Calculated properties

1. α-cristobalite SiO2(101) with 4.9 single silanols per nm², band of the torsion of OH bonded to Si (one mode per cell) at the reacting site after the step O-H* + SiPh(OMe)3 → O-SiPh(OMe)2* + MeOH, 1.6 nm² cell: rev-vdW-DF2 (remark: such values missed their lab check in r2SCAN+rVV10; the product may have lower forms) harmonic normal-mode frequency 824 cm-1
2. Si(001)-(2×1):H surface (termination intact outside the sites involved), band of the umbrella of SiH3 bonded to C (one mode per cell) at the reacting site after the step Si2H6(g) → SiH3* + SiH3* (at the two atoms of one dimer (bare Si and bare C)), 2.4 nm² surface cell: rev-vdW-DF2 (remark: the product may have lower forms) harmonic normal-mode frequency 897 cm-1